Calculated properties

## iron diboride (FeB2) in P2_1/m
r2SCAN results
shear modulus: 174 GPa
Young's modulus: 429 GPa

## SnRhFeTi in F-43m
r2SCAN results
shear modulus: 72 GPa
Young's modulus: 189 GPa

## MgBaGe in P4/nmm
r2SCAN results
shear modulus: 25 GPa
Young's modulus: 60 GPa

## Pt5V4Sc in P4/m
PBEsol results
shear modulus: 120 GPa
Young's modulus: 308 GPa

## Ti5Sc7Mg6S24 in P-3m1
r2SCAN results
shear modulus: 29 GPa
Young's modulus: 78 GPa

## Ru4Ca3Ge4 in I-43m
r2SCAN results
shear modulus: 47 GPa
Young's modulus: 123 GPa

## AgAsS in Pnma
r²SCAN+rVV10 results
shear modulus: 10 GPa
Young's modulus: 28 GPa

## TlAuZr in F-43m
r2SCAN results
shear modulus: 47 GPa
Young's modulus: 123 GPa

## Ge in I41/a
r2SCAN results
shear modulus: 54 GPa
Young's modulus: 126 GPa
lab value: Ge (Fd-3m): shear modulus = 55.7 GPa (isotropic average), Young's modulus = 133 GPa (single crystal, 298 K, whisker, along its axis)

## Mn3MgCu2O8 in P4_332
r²SCAN+U results
shear modulus: 68 GPa
Young's modulus: 179 GPa

## TaSiAs in P4/nmm
r2SCAN results
shear modulus: 109 GPa
Young's modulus: 269 GPa

## Mn2Ni10Li3O16 in P222_1
r²SCAN+U results
shear modulus: 91 GPa
Young's modulus: 232 GPa

## Ga2Sc6BC in Fm-3m
PBEsol results
shear modulus: 71 GPa
Young's modulus: 171 GPa

## Cr3CoTe6 in P-31c
r2SCAN results
shear modulus: 32 GPa
Young's modulus: 81 GPa

## NH4CdCl3-type strontium hafnium selenide
r²SCAN+rVV10 results
shear modulus: 37 GPa
Young's modulus: 93 GPa

## bismuth vanadate (BiVO4) in P2_1/c
r2SCAN results
shear modulus: 37 GPa
Young's modulus: 90 GPa